Computed values

Compound & Space group & Case & Functional & Remark & Result \\
\hline
Fe$_{4}$CoPt$_{2}$Ni(110) & P4mm & thickness t = 3.8 Å & PBEsol & - & work function Φ 5.0 eV \\
SrIr$_{4}$Ga$_{2}$Ge$_{4}$(001) & I$\bar{4}$2m & thickness t = 13.4 Å & OFR2 & - & work function Φ 4.6 eV \\
In$_{6}$GaAs$_{7}$ & R3m & - & PBEsol+D3 & doubtful: it includes the strain energy of another functional's geometry & ΔH$_{f}$ -0.2 eV atom⁻¹ \\
Cd$_{5}$S$_{3}$SeTe(010) & Imm2 & thickness t = 8.5 Å & HISS & - & calculated smallest valence-to-conduction band gap at the same k-point 2.150 eV \\
TaNbCo & Fmmm & - & HSE06 & - & calculated band gap 0.0 eV \\
Ba$_{2}$NiTe$_{4}$O$_{10}$Cl$_{2}$ & P$\bar{1}$ & - & r2SCAN & - & max. atomic spin moment m$_{s}$ 1.646 Bohr magnetons \\
Ni$_{2}$AgCuIn$_{2}$(11$\bar{2}$0) & P3m1 & thickness t = 4.3 Å & TM & - & calculated band gap 0.0 eV \\
Hf$_{3}$Ir$_{5}$B$_{2}$ & P4/mbm & - & TM & - & D(E) averaged from about 0.4 eV below to about 0.4 eV above E$_{F}$ 0.318 states/eV per atom \\
BeTl$_{2}$SiTe$_{4}$ & I$\bar{4}$2m & - & PET-OMat-S (machine-learned potential) & - & stiffness matrix element C44 10.73 GPa; Poisson's ratio from the Hill-averaged bulk and shear moduli 0.274; polycrystalline longitudinal sound velocity 2.454 km/s; shear sound speed (polycrystalline) 1.369 km/s; Debye temperature Θ$_{D}$ from the average sound velocity 145.1 K \\
CaZnGe & P63/mmc & (11-20) surface, 8.5 Å film & vdW-DF3-opt1 & - & ionization potential (IP) 3.7 eV \\
HfNbTi$_{3}$C$_{5}$ & R3m & neutral titanium-on-niobium antisite, 40-site supercell & HSE06 & - & D(E) averaged from about 0.4 eV below to about 0.4 eV above E$_{F}$ 0.144 states/eV per atom \\
Mn5Fe2Ni3 & P4/mmm & (110) surface, 8.1 Å film & PBEsol & doubtful & calculated band gap 0.0 eV \\
ZrCoBC & P4/nmm & - & PBEsol & without LO-TO splitting & ω$_{max}$(Γ) 1007 cm-1 \\
TiMnFePt & F$\bar{4}$3m & neutral platinum-on-iron antisite, 32-atom supercell, elemental reference states & MACE-MPA-0 (machine-learned potential) & - & formation energy -0.9 eV \\
ordered AlP$_{0.5}$As$_{0.5}$(11$\bar{2}$0) & P$\bar{6}$m2 & thickness t = 7.3 Å & r2SCAN & - & D(E) averaged from about 0.2 eV below to about 0.2 eV above E$_{F}$ 0.191 states/eV per atom \\
SrPdAu$_{4}$ & P$\bar{6}$m2 & - & SG4 & doubtful & D(E) averaged from about 0.4 eV below to about 0.4 eV above E$_{F}$ 0.257 states/eV per atom \\